P4/nmm ThOSe(001) on Fm-3m CaSe(100); r2SCAN+rVV10 with HSE06 band edges; valence band step from the substrate to the film: 0.0209 eV; conduction band step from the substrate to the film: -1.51 eV
YF3(101)/KLuS2(0001) heterojunction; r2SCAN+rVV10 with HSE06 band edges; valence band step from the substrate to the film: -7.47 eV; conduction band step from the substrate to the film: -0.439 eV
CaO2(001)/RuGe(100) heterojunction; r2SCAN+rVV10 with HSE06 band edges; valence band step from the substrate to the film: -1.65 eV; conduction band step from the substrate to the film: 2.91 eV
R-3 TiNb3O6(11-20) on R-3m NaHF2(01-12); r2SCAN+rVV10 with HSE06 band edges; valence band step from the substrate to the film: 5.42 eV; conduction band step from the substrate to the film: -2.64 eV
ThO2(110)/AlP(110) heterojunction; r2SCAN+rVV10 with HSE06 band edges; valence band step from the substrate to the film: -3.05 eV; conduction band step from the substrate to the film: 0.715 eV
SrMoO4(001)/Cu2ZnSnS4(001) heterojunction, fit 2; r2SCAN+rVV10 with HSE06 band edges; valence band step from the substrate to the film: -3.46 eV; conduction band step from the substrate to the film: 0.396 eV
K3As(0001)/hexagonal MoS2(0001) heterojunction; r2SCAN+rVV10 with HSE06 band edges; valence band step from the substrate to the film: 0.897 eV; conduction band step from the substrate to the film: 0.179 eV
Bi2OS2(001)/Ge(110) heterojunction, fit 2; r2SCAN+rVV10 with HSE06 band edges; valence band step from the substrate to the film: -1.27 eV; conduction band step from the substrate to the film: -1.01 eV
GaAsO4(01-12)/ferroelectric orthorhombic ZrO2(110) heterojunction; r2SCAN+rVV10 with HSE06 band edges; valence band step from the substrate to the film: -1.25 eV; conduction band step from the substrate to the film: -1.44 eV
SiO2(101) (P4_12_12)/Si2N2O(010) heterojunction; r2SCAN+rVV10 with HSE06 band edges; valence band step from the substrate to the film: -1.69 eV; conduction band step from the substrate to the film: -0.782 eV
F-43m ZnS(110) on F-43m ScNiSb(110); r2SCAN+rVV10 with HSE06 band edges; valence band step from the substrate to the film: -2.20 eV; conduction band step from the substrate to the film: 0.848 eV
ZnTe(100)/SrAgP(10-10) heterojunction; r2SCAN+rVV10 with HSE06 band edges; valence band step from the substrate to the film: -0.972 eV; conduction band step from the substrate to the film: 0.119 eV
Si(110)/CuGaSe2(110) heterojunction; r2SCAN+rVV10 with HSE06 band edges; valence band step from the substrate to the film: 0.191 eV; conduction band step from the substrate to the film: -0.0574 eV
PbF2(110)/AlSb(110) heterojunction; r2SCAN+rVV10 with HSE06 band edges; valence band step from the substrate to the film: -3.27 eV; conduction band step from the substrate to the film: 0.606 eV
BaCO3(100)/InSe(0001) (P6_3/mmc) heterojunction; r2SCAN+rVV10 with HSE06 band edges; valence band step from the substrate to the film: -1.04 eV; conduction band step from the substrate to the film: 4.10 eV
SnF3(100)/YCuS2(100) heterojunction; r2SCAN+rVV10 with HSE06 band edges; valence band step from the substrate to the film: -1.84 eV; conduction band step from the substrate to the film: -0.523 eV